Computed values

1. BaLa2In2S7 (Pbam): LAK formation energy -1.85 eV/atom
2. chalcopyrite silver aluminum sulfide: OFR2 cell parameter a 5.683 Å, c-axis length 10.334 Å; vs lab value: a = 5.707, c = 10.28 Å (chalcopyrite, 298 K)
3. tetragonal CsAuI3 perovskite (I4/mmm): r2SCAN+D3 formation energy -0.82 eV/atom
4. Pb4Ga4GeS12 (P-421c): PBE+D3 cell parameter a 12.689 Å, c-axis length 6.040 Å; vs lab value: a = 12.673, c = 6.128 Å (tetragonal)